Computed values

[r2SCAN with the gap of HSE06, with independent particles] ZrNb3O6 (R-3), gap: HSE06, wavelength: 331, period: 91, width: 27, height: 136: film n at 331 nm = 3.00, film k at 331 nm = 1.80